Simulation summary

Q: What does a collision-limit estimate on ωB97M(2)//PBE0-D3(BJ) give for the gas-phase reaction [Y(vinyl)3]2 → 2 Y(vinyl)3 (remark: not checked against measurements)?
A: The upper-limit estimate of log10(k∞ / s⁻¹) at T = 200 °C is -2.9, the upper-limit estimate of log10(k∞ / s⁻¹) at T = 300 °C is 1.1 and the upper-limit estimate of log10(k∞ / s⁻¹) at T = 400 °C is 3.8.

Task: estimate the PBEsol on r2SCAN geometries result for silicon impurity atoms dissolved in Nb (space group Im-3m) (remark: the same calculation in r2SCAN missed its lab check on differences between solutes).
Answer: Q_vac (equilibrium, from the most stable site) 3.30 eV

Q: What does HSE06 on r2SCAN geometries give for an In atom (bonded to 4 O; to 5 O without the defect; 3.01 Å from the defect) at an O vacancy holding one H (charge -1; as H on metal; the missing O was bonded to 2 Ga and 1 Zn; nearest metals Ga at 1.6 Å, Zn at 2.0 Å, In at 3.0 Å, Zn at 3.2 Å and Zn at 3.4 Å) in non-crystalline In–Ga–Zn oxide with [In]:[Ga]:[Zn] = 1:1:2 (remark: such values missed their lab check, which had only other elements; a learned potential made the glass; it may ionize in a larger cell; metals trap two of the electrons, and in HSE06 such forms are almost never as stable as charge +1; includes a lasting rearrangement of the glass)?
A: The C_Q (e²qQ/h) of ¹¹⁵In is -280 MHz.

Task: estimate the LAK + Landauer transport result for the Σ93 (825)[11-2] symmetric tilt grain boundary in fcc Ir (remark: the same calculation in r2SCAN missed its lab check).
Answer: AR 0.692 fΩ m², mean probability of electron backscattering at the interface 58.0 % and Landauer conductance per unit cross-sectional area 0.8372 ×10¹⁵ S/m²

Task: estimate the DFT (r2SCAN) result for S-for-Al substitution at the CSL interface of Al3Sc(111) and WC-type TaN(0001) (N-terminated) (substitutional at the Al site under greatest compression, 0.87 nm² per solute, 1:4 supercell matching, rotation 0°, in-plane strain in TaN of -1.6% and -1.6%) (remark: not checked against measurements; an idealized interface, with no sites tried inside the TaN).
Answer: segregation energy from substitutional solution in the Al3Sc bulk (negative when the solute is bound) -0.68 eV

Q: What does r2SCAN+rVV10//rev-vdW-DF2 give for the reaction SiOC(CH3)(CHC(CH3)(O))* → acac* + Si* on Co/Si-terminated CoSi(100) (acac: acetylacetonate) (remark: not checked against measurements; the slab's lower magnetic state isn't used)?
A: The ΔE of reaction with adsorbates at infinite separation is 0.07 eV.

Q: What does rev-vdW-DF2 give for CNCO adsorbed on Co(0001) (remark: this method missed its lab check)?
A: The formation energy referenced to gas-phase CH4, NH3, H2O and H2 is 3.94 eV.

Task: estimate the DFT (LDA) result for m-phase ZrO2 (P21/c) containing gadolinium at 6.25% and niobium at 6.25% of all cations (zero external stress, random alloy modelled by one Zr28Gd2Nb2O64 SQS) (remark: not checked against measurements).
Answer: average high-frequency dielectric constant ε∞ 5.37

Q: What does r2SCAN+rVV10 give for the removal of one surface atom as Ru(g) on O-adsorbed RuAl(110) (θ = 16.0 O/nm², initially adsorbate-free surface) (periodic surface cell, 1.00 nm² in area) (remark: not checked against measurements; a rebuilt layer, which a real surface needn't reach; an upper bound; r2SCAN+rVV10's magnetism here may be an artefact)?
A: The lowest-energy removal cost among the sites examined, any ligands taken off the surface is 6.06 eV.

Q: What does DD-PBE0 on HSE06 geometries give for a substitutional Pd dopant in Si (charge -1, spin 1/2, about C1 symmetry, nucleus: Si with 4 Si at 2.35 to 2.38 Å, 3.67 Å from the atom with the most spin, mean of 2 alike) (remark: not the lowest state that a search found; the ground state is unsure)?
A: The net spin within the atom's Voronoi cell is 0.021 electrons.

Q: What does LDA on r2SCAN geometries give for slip by 1/3[2-1-10] on (0001) in SiC (space group P63mc) (4H polytype, in the shuffle set, with 2×10²⁰ free electrons per cm³) (remark: not checked against measurements)?
A: The γ_usf, relaxed parallel as well as perpendicular to the slip plane is 3643 mJ/m².

Task: estimate the HSE06//r2SCAN+rVV10 result for restructured a-SiO2 with OH groups after adsorption of 4.1 HF molecules per nm² (periodic surface cell, 1.45 nm² in area) (remark: a rebuilt layer, which a real surface needn't reach; one patch of a glass that a learned potential made).
Answer: shift of the vacuum level from the unmodified surface, relative to the potential deep in the slab 0.27 eV